Calculated properties

We ran RPBE//rev-vdW-DF2 on AlCl3 adsorbed on Al-terminated RuAl(100) precovered with 2.5 Me-amd per nm² (1.61 nm² cell, Me-amd: N,N'-dimethylacetamidinate) (remark: the same calculation in rev-vdW-DF2 missed its lab check on clean surfaces; the layer rearranges into a higher form than its reference, and a lower one may exist) and found that its adsorption energy (negative if bound) is -0.47 eV.
We ran r2SCAN ΔSCF on a defect pair of a Be substitutional on Si and a B substitutional on C in 4H-silicon carbide (4H polytype, charge -1, on the C site with 4 Si at 1.89 Å and the Si site with 4 C at 1.89 to 1.90 Å, atom: Si with 3 C at 1.87 to 1.91 Å and 1 B at 1.92 Å, 1.9 Å from the defect) (remark: such values missed their lab check; the frozen core may make Si's shifts 10 to 20% too large) and found that its core-level Si 2p binding-energy shift (relative to the same site in the perfect crystal) is -0.96 eV, its core-level Si 2p binding-energy shift (relative to the mean over Si's sites in the perfect crystal) is -0.98 eV, its initial-state part of the Si 2p shift (relative to the same site in the perfect crystal) is -0.89 eV and its final-state (screening) part of the Si 2p shift (relative to the same site in the perfect crystal) is -0.07 eV.
When a Rh substitutional on B in cubic boron nitride (with the pure elements as reservoirs) is calculated with r2SCAN with HSE06 band edges (remark: not converged with the cell's size; not checked against measurements), the formation energy with Fermi level in mid gap is 11.39 eV and the most stable charge with Fermi level in mid gap is 0.00 e.
When a surface Zn atom (bonded to 2 O and 2 F, and to F of the adsorbate; 2.7 Å below the adsorbate-free surface's top heavy atom) beside reacted XeF2 (split into FXe (on O) and F (on Zn)) on wurtzite ZnO(10-10) face after fluorination to 11.9 F atoms per nm² (coverage 0.75 per nm²) is calculated with PBEsol ΔSCF on r2SCAN+rVV10 geometries (remark: its lab check passed, but had no case like this; the surface is metastable, as it has a lower form; other products may be lower), the core-level Zn 2p3/2 binding-energy shift (relative to the substrate's own line) is 0.58 eV.
We ran r2SCAN+rVV10 on the etch step (*Si)3Si(CH3) + HCl(g) → (*Si)2SiCl(CH3) + *SiH (HCl breaking the Si-Si back bond) on H-terminated Si(111) (one H per surface Si atom) (1.15 nm² cell) and found that its Si-Cl distance at the transition state (a bond that the reaction forms) is 3.05 Å, its Si-H distance at the transition state (a bond that the reaction forms) is 1.70 Å, its Cl-H distance at the transition state (a bond that the reaction breaks) is 2.01 Å, its Si-Si distance at the transition state (a bond that the reaction breaks) is 2.75 Å and its lower bound on the transition state's imaginary frequency is 395 cm-1.
We ran transition-state theory on rev-vdW-DF2//r2SCAN+rVV10 on the ligand transfer F* + SiHCl(CH3)2 → Cl* + SiHF(CH3)2, which hands Cl to a top Sc atom (originally bonded to 5 F) on fivefold-coordinated site on ScF3(100) (1.62 nm² cell) (remark: r2SCAN+rVV10 missed its lab check on barriers; a lower path may exist) and found that its log10 of the rate of crossing the barrier in s⁻¹ (from the gas at 1 Torr, per free site, 150 °C) is 0.0, its log10 of the rate of crossing the barrier in s⁻¹ (from the gas at 1 Torr, per free site, 250 °C) is -0.1, its log10 of the rate of crossing the barrier in s⁻¹ (from the gas at 1 Torr, per free site, 350 °C) is -0.2, its log10 of the rate constant of crossing the barrier in s⁻¹ (from the adsorbed state, 150 °C) is 3.4, its log10 of the rate constant of crossing the barrier in s⁻¹ (from the adsorbed state, 250 °C) is 5.0 and its log10 of the rate constant of crossing the barrier in s⁻¹ (from the adsorbed state, 350 °C) is 6.1.
We ran r2SCAN ΔSCF on r2SCAN+rVV10 geometries on a C atom (bonded to 3 H and N; one of 8 alike) of intact adsorbed Hf(NMe2)4 on bare Ge(100), with buckled dimers (p(2×2)) (coverage 0.78 per nm²) (remark: not checked against measurements) and found that its core-level C 1s binding-energy shift (relative to C bonded to 3 H and N in gaseous Hf(NMe2)4, a mean over 8 such atoms) is 0.01 eV, its initial-state part of the C 1s shift (relative to C bonded to 3 H and N in gaseous Hf(NMe2)4, a mean over 8 such atoms) is 1.33 eV and its final-state (screening) part of the C 1s shift (relative to C bonded to 3 H and N in gaseous Hf(NMe2)4, a mean over 8 such atoms) is -1.32 eV.
We ran LAK on r2SCAN geometries on an O atom (bonded to 4 In at 2.11 to 2.32 Å) in amorphous InZnO_x (In/Zn = 2/1) (defect-free, quenched sample 6) (remark: such values missed their lab check; a learned potential made the glass) and found that its quadrupole coupling C_Q of ¹⁷O is 2.54 MHz.
When a La substitutional on Si in molybdenum disilicide (I4/mmm) is calculated with RPBE on r2SCAN geometries (remark: not checked against measurements; may not be converged with the cell's size), the solution energy (against bulk La and bulk Si) is 4.62 eV.
When near-interface C_O plus H in an a-HfO2/a-InGaZnO4 stack (1.0 Å into the amorphous InGaZnO4 from interface 2) is calculated with HISS (remark: one site in one model; the passivant doesn't stay bonded at the defect; includes a wider rearrangement of the stack; an unsure charge correction; not checked against measurements), the binding energy (positive if bound) relative to a free H atom (Fermi level at the CBM of amorphous InGaZnO4) is 2.87 eV.
When a single W adatom on the Cu(100) surface alloy with 25 at.% Mg in the outermost layer is calculated with RPBE (remark: the same calculation in r2SCAN+rVV10 missed its lab check on metal adatoms; the adatom is metastable, as it's lower once it enters or rearranges the surface; functionals disagree on its spin; the added element's arrangement is assumed), the adsorption energy from the free atom (negative if bound) is -2.937 eV.
When a Ga atom (neighbours O at 1.83, 1.86 and 1.88 Å; H at 1.57 Å; nearest metal In at 3.05 Å; 1.57 Å from the defect) at an O vacancy with one H 3.2 Å away (charge -1; as H on metal; the missing O was bonded to 1 In, 1 Ga and 1 Zn; the metals nearest to the vacant site are In at 1.7 Å, In at 2.0 Å, In at 2.3 Å, Zn at 2.3 Å and Zn at 3.7 Å) in non-crystalline In–Ga–Zn oxide with [In]:[Ga]:[Zn] = 5:1:6 is calculated with DFT-r2SCAN (remark: not checked against measurements; a learned potential made the glass; the structure isn't a minimum in HSE06; metals trap two of the electrons, and in HSE06 such forms are almost never as stable as charge +1; without the cell's charged background, about 0.2 eV higher per unit of positive charge; with the core hole its sign may differ), the initial-state Ga 1s binding-energy shift (relative to its element's mean in the defect-free film) is 0.16 eV and the initial-state Ga 1s binding-energy shift (relative to the same atom without the defect) is 0.28 eV.
When an O atom (neighbours Ga at 1.82 Å (which has 4 O), In at 2.10 Å (6 O), In at 2.17 Å (3 O); 2.78 Å from the defect) at an O vacancy with one H 3.0 Å away (charge 0; as H on metal; the missing O was bonded to 2 Ga and 1 Zn; the metals nearest to the vacant site are Zn at 2.1 Å, In at 2.1 Å, In at 2.5 Å, Ga at 3.2 Å and Ga at 3.6 Å) in non-crystalline In–Ga–Zn oxide with [In]:[Ga]:[Zn] = 2:3:1 is calculated with LAK on r2SCAN geometries (remark: not checked against measurements; a learned potential made the glass; this form is never the stable one in HSE06), the isotropic ¹⁷O hyperfine coupling is -66.8 MHz, the principal ¹⁷O hyperfine value (smallest in size) is -57.0 MHz, the principal ¹⁷O hyperfine value (middle in size) is -57.2 MHz and the principal ¹⁷O hyperfine value (largest in size) is -86.2 MHz.
We ran ωB97X-D3(BJ) on gaseous Cu(P(CH3)3)Cl and found that its dipole moment is 9.49 D.
When an Os substitutional on Hf in monoclinic hafnium oxide (charge +3, spin 1/2, about C1 symmetry, nucleus: Hf with 7 O at 2.03 to 2.27 Å, 3.46 Å from the atom with the most spin) is calculated with DD-PBE0 on HSE06 geometries, the net spin on the atom (in its Voronoi cell) is 0.005 electrons.
We ran RPBE on diffusion of the interstitial C in bulk IrAl (remark: the same calculation in r2SCAN missed its lab check) and found that its migration barrier is 0.15 eV.
When bulk BAs (F-43m) in which Be substitutes for 6.25% of the B (N_Be = 2.3×10²¹ cm⁻³) (periodic array of neutral dopants, at the undoped r2SCAN lattice, no spin-orbit coupling) is calculated with DFT-r2SCAN (remark: not checked against measurements), the band velocity relative to the undoped band's (corrected for the array's band folding, at the Fermi surface) is 0.98, the spectral weight kept by the unfolded band (at the Fermi surface) is 85 %, the share of the band on Be (at the Fermi surface) is 5.2 % and the share of the band on the replaced atom before doping (at the Fermi surface) is 2.8 %.
We ran B3LYP-D4/C-PCM on the fourth transition state in the aqueous cleavage of the Si-Si bond of SiH(SiH3)2-SiH3 (a cluster model of silicon) by F⁻ (4 further explicit waters, etchant at 1 mol/L, associative path; at this point: H transfer) and found that its Si-Si distance (bond to the leaving group) is 4.231 Å and its magnitude of the imaginary frequency is 908 cm-1.
We ran PBEsol on r2SCAN+rVV10 geometries on a substrate-free ZrO2 film with a thickness of 6 cation layers, cut parallel to the (111) plane of the polar Pca21 crystal (polar axis c, with 1 × (OH⁻ added on the positive face and H⁺ added on the negative face), doped with 2 Y for Zr and 1 O vacancy per 46 Å² cell, dopants in the outermost cation layer at the polarization's positive face) (remark: not checked against measurements; includes a lasting rearrangement of the host; sensitive to the arrangement of H) and found that its change on doping in the vacuum-level step (polarization's positive face minus polarization's negative face) is -0.79 eV.
We ran r2SCAN-D4//ωB97X-D3(BJ) (ωB97X-V for some structures) on the gas-phase abstraction Ni(N,N,N',N'-tetramethylethylenediamine)Cl2 + OH → Ni(CH3N(CH2)CH2CH2N(CH3)CH3)Cl2 + H2O (tmeda: tetramethylethylenediamine) (remark: the same calculation in ωB97M-V missed its lab check on activation energies; spin-contaminated) and found that its activation enthalpy at 298 K (from separated reactants, doublet path) is -55.7 kJ/mol.
When an ordered monolayer of the carboxylic acid C9H18O2 (R-COOH → RCOO* + H*, R = octyl, H* on a surface anion) on uncovered (110) surface of TiO2 with the rutile structure is calculated with r2SCAN+rVV10 on rev-vdW-DF2 geometries (remark: this kind of calculation missed its lab check; sensitive to the slab's thickness; at one density or more, not every molecule is bonded to the surface; at one density or more, protons moved, so the layer isn't quite the equation's product), the packing density with the lowest energy per molecule (out of 2.61, 3.49 and 5.23) is 2.61 molecules/nm².
We ran PBEsol ΔSCF on r2SCAN geometries on a defect pair of a S substitutional on N and a Mg substitutional on Al in aluminum nitride (charge 0, atom: Mg with 4 N at 1.99 to 2.54 Å and 1 S at 2.34 Å, part of the defect) (remark: such values missed their lab check, which had only other elements; the frozen core may make Mg's shifts 10 to 20% too large) and found that its core-level Mg 2p binding-energy shift (relative to Mg on Al's site at charge -1) is 0.57 eV.
When gaseous W(CH3O)3Br2 is calculated with ωB97X-D3(BJ), the dipole moment is 2.74 D.
When vacancy-compensated Gd-doped Pca2₁ HfO2, Gd on 6.25% of cation sites and vacancies on 1.56% of O sites ((001) film at +2% biaxial strain, one quasi-random Hf30Gd2O63 cell, uniform polarization reversal through the tetragonal structure) is calculated with r2SCAN+rVV10 (remark: not checked against measurements; the tetragonal structure is distorted), the switching barrier is 57.1 meV per formula unit, the energy of the reversed state relative to the start, with the dopants left in place is 21.2 meV per formula unit and the spontaneous polarization (half the charge switched along c) is 42.2 μC/cm².